Computed values

When N$_{2}$H$_{8}$TiCl$_{6}$ (space group Fm$\bar{3}$m) is calculated with derived from HSE06, and from the study of self-trapping (r2SCAN+rVV10, with the carrier's self-interaction removed), with any spin-orbit correction, the computed conduction band minimum relative to the small hole polaron level, with any spin-orbit correction to E$_{g}$ is 1.07 eV.
We ran derived from HSE06, and from the study of self-trapping (r2SCAN, with the carrier's self-interaction removed), with any spin-orbit correction on Tl$_{2}$GeF$_{6}$ (space group Fm$\bar{3}$m) and found that its computed conduction band minimum relative to the small hole polaron level, with any spin-orbit correction to E$_{g}$ is 2.26 eV.
We ran derived from HSE06, and from the study of self-trapping (r2SCAN, with the carrier's self-interaction removed), with any spin-orbit correction on ZnBeSi2N4 (space group Pc) and found that its computed conduction band minimum relative to the small hole polaron level, with any spin-orbit correction to E$_{g}$ is 5.42 eV.
When mullite-type Al$_{4}$Bi$_{2}$O$_{9}$ is calculated with derived from HSE06, and from the study of self-trapping (r2SCAN, with the carrier's self-interaction removed), with any spin-orbit correction, the computed conduction band minimum relative to the small hole polaron level, with any spin-orbit correction to E$_{g}$ is 2.16 eV.
We ran derived from HSE06, and from the study of self-trapping (r2SCAN, with the carrier's self-interaction removed), with any spin-orbit correction on tetragonal VLaO$_{4}$ and found that its computed conduction band minimum relative to the small hole polaron level, with any spin-orbit correction to E$_{g}$ is 3.61 eV.
We ran derived from HSE06, and from the study of self-trapping (r2SCAN, with the carrier's self-interaction removed), with any spin-orbit correction on corundum-type Ta$_{2}$Mg$_{4}$O$_{9}$ and found that its computed conduction band minimum relative to the small hole polaron level, with any spin-orbit correction to E$_{g}$ is 3.64 eV.
When HfY$_{2}$O$_{5}$ (space group Cmcm) is calculated with derived from HSE06, and from the study of self-trapping (r2SCAN, with the carrier's self-interaction removed), with any spin-orbit correction, the computed conduction band minimum relative to the small hole polaron level, with any spin-orbit correction to E$_{g}$ is 3.77 eV.
When brannerite-type V$_{2}$MgO$_{6}$ is calculated with derived from HSE06, and from the study of self-trapping (r2SCAN, with the carrier's self-interaction removed), with any spin-orbit correction, the computed conduction band minimum relative to the small hole polaron level, with any spin-orbit correction to E$_{g}$ is 2.34 eV.
When BaSi$_{6}$ON$_{8}$ (space group Imm2) is calculated with derived from HSE06, and from the study of self-trapping (r2SCAN, with the carrier's self-interaction removed), with any spin-orbit correction, the computed conduction band minimum relative to the small hole polaron level, with any spin-orbit correction to E$_{g}$ is 4.20 eV.
We ran derived from HSE06, and from the study of self-trapping (r2SCAN, with the carrier's self-interaction removed), with any spin-orbit correction on RbC4N5 (space group P21/c) and found that its computed conduction band minimum relative to the small hole polaron level, with any spin-orbit correction to E$_{g}$ is 3.46 eV.
We ran derived from HSE06, and from the study of self-trapping (r2SCAN, with the carrier's self-interaction removed), with any spin-orbit correction on BaMgO2 (space group P3121) and found that its computed conduction band minimum relative to the small hole polaron level, with any spin-orbit correction to E$_{g}$ is 3.30 eV.
We ran derived from HSE06, and from the study of self-trapping (r2SCAN+rVV10, with the carrier's self-interaction removed), with any spin-orbit correction on PbCaO$_{2}$ (space group Pmmn) and found that its computed conduction band minimum relative to the small hole polaron level, with any spin-orbit correction to E$_{g}$ is 0.69 eV.
When Al$_{2}$Ga$_{4}$O$_{9}$ (space group C2/m) is calculated with derived from HSE06, and from the study of self-trapping (r2SCAN, with the carrier's self-interaction removed), with any spin-orbit correction, the computed conduction band minimum relative to the small hole polaron level, with any spin-orbit correction to E$_{g}$ is 2.82 eV.
When Sr$_{3}$BO$_{3}$As (space group P6$_{3}$/mmc) is calculated with derived from HSE06, and from the study of self-trapping (r2SCAN, with the carrier's self-interaction removed), with any spin-orbit correction, the computed conduction band minimum relative to the small hole polaron level, with any spin-orbit correction to E$_{g}$ is 2.10 eV.
We ran derived from HSE06, and from the study of self-trapping (r2SCAN+rVV10, with the carrier's self-interaction removed), with any spin-orbit correction on Mg$_{2}$Ge$_{3}$O$_{8}$ (space group P6$_{3}$mc) and found that its computed conduction band minimum relative to the small hole polaron level, with any spin-orbit correction to E$_{g}$ is 2.56 eV.
We ran derived from HSE06, and from the study of self-trapping (r2SCAN+rVV10, with the carrier's self-interaction removed), with any spin-orbit correction on Cd(C$_{4}$H$_{3}$O$_{2}$N$_{2}$)Cl·H$_{2}$O (space group P2$_{1}$/c) and found that its computed conduction band minimum relative to the small hole polaron level, with any spin-orbit correction to E$_{g}$ is 4.15 eV.
We ran derived from HSE06, and from the study of self-trapping (r2SCAN, with the carrier's self-interaction removed), with any spin-orbit correction on Na2ZnS2 (space group Ibam) and found that its computed conduction band minimum relative to the small hole polaron level, with any spin-orbit correction to E$_{g}$ is 2.56 eV.
We ran derived from HSE06, and from the study of self-trapping (r2SCAN, with the carrier's self-interaction removed), with any spin-orbit correction on Ti$_{3}$GeO$_{8}$ (space group C222) and found that its computed conduction band minimum relative to the small hole polaron level, with any spin-orbit correction to E$_{g}$ is 2.48 eV.
When beta-K2SO4-type Tl$_{2}$SeO$_{4}$ is calculated with derived from HSE06, and from the study of self-trapping (r2SCAN+rVV10, with the carrier's self-interaction removed), with any spin-orbit correction, the computed conduction band minimum relative to the small hole polaron level, with any spin-orbit correction to E$_{g}$ is 2.05 eV.
When Rb$_{2}$SeS (space group P31m) is calculated with derived from HSE06, and from the study of self-trapping (r2SCAN+rVV10, with the carrier's self-interaction removed), with any spin-orbit correction, the computed conduction band minimum relative to the small hole polaron level, with any spin-orbit correction to E$_{g}$ is 1.36 eV.
When Ba$_{2}$PBr (space group R$\bar{3}$m) is calculated with derived from HSE06, and from the study of self-trapping (r2SCAN, with the carrier's self-interaction removed), with any spin-orbit correction, the computed conduction band minimum relative to the small hole polaron level, with any spin-orbit correction to E$_{g}$ is 1.32 eV.
We ran derived from HSE06, and from the study of self-trapping (r2SCAN, with the carrier's self-interaction removed), with any spin-orbit correction on Ag3CuCl4 (space group Pmn21) and found that its computed conduction band minimum relative to the small hole polaron level, with any spin-orbit correction to E$_{g}$ is 1.44 eV.
We ran derived from HSE06, and from the study of self-trapping (r2SCAN, with the carrier's self-interaction removed), with any spin-orbit correction on YBaCl$_{5}$ (space group C2/c) and found that its computed conduction band minimum relative to the small hole polaron level, with any spin-orbit correction to E$_{g}$ is 2.91 eV.
We ran derived from HSE06, and from the study of self-trapping (r2SCAN+rVV10, with the carrier's self-interaction removed), with any spin-orbit correction on Bi$_{2}$Se$_{3}$O$_{10}$ (space group C2/c) and found that its computed conduction band minimum relative to the small hole polaron level, with any spin-orbit correction to E$_{g}$ is 2.76 eV.
When Mg$_{2}$TeO$_{5}$ (space group Cmcm) is calculated with derived from HSE06, and from the study of self-trapping (r2SCAN, with the carrier's self-interaction removed), with any spin-orbit correction, the computed conduction band minimum relative to the small hole polaron level, with any spin-orbit correction to E$_{g}$ is 1.95 eV.
We ran derived from HSE06, and from the study of self-trapping (r2SCAN+rVV10, with the carrier's self-interaction removed), with any spin-orbit correction on MgHf(BO3)2 (space group R-3) and found that its computed conduction band minimum relative to the small hole polaron level, with any spin-orbit correction to E$_{g}$ is 4.58 eV.
When TiZrBa$_{2}$O$_{6}$ (space group Fm$\bar{3}$m) is calculated with derived from HSE06, and from the study of self-trapping (r2SCAN, with the carrier's self-interaction removed), with any spin-orbit correction, the computed conduction band minimum relative to the small hole polaron level, with any spin-orbit correction to E$_{g}$ is 2.71 eV.
When Rb$_{2}$SiS$_{3}$ (space group C2/m) is calculated with derived from HSE06, and from the study of self-trapping (r2SCAN, with the carrier's self-interaction removed), with any spin-orbit correction, the computed conduction band minimum relative to the small hole polaron level, with any spin-orbit correction to E$_{g}$ is 2.53 eV.
We ran derived from HSE06, and from the study of self-trapping (r2SCAN, with the carrier's self-interaction removed), with any spin-orbit correction on NaOCN (space group R3m) and found that its computed conduction band minimum relative to the small hole polaron level, with any spin-orbit correction to E$_{g}$ is 4.37 eV.
When LaCN$_{2}$Cl (space group P2$_{1}$/m) is calculated with derived from HSE06, and from the study of self-trapping (r2SCAN+rVV10, with the carrier's self-interaction removed), with any spin-orbit correction, the computed conduction band minimum relative to the small hole polaron level, with any spin-orbit correction to E$_{g}$ is 3.59 eV.
When ZnBaOSe (space group P6$_{3}$mc) is calculated with derived from HSE06, and from the study of self-trapping (r2SCAN, with the carrier's self-interaction removed), with any spin-orbit correction, the computed conduction band minimum relative to the small hole polaron level, with any spin-orbit correction to E$_{g}$ is 2.46 eV.
We ran derived from HSE06, and from the study of self-trapping (r2SCAN+rVV10, with the carrier's self-interaction removed), with any spin-orbit correction on Rb$_{3}$PS$_{4}$ (space group Pnma) and found that its computed conduction band minimum relative to the small hole polaron level, with any spin-orbit correction to E$_{g}$ is 2.68 eV.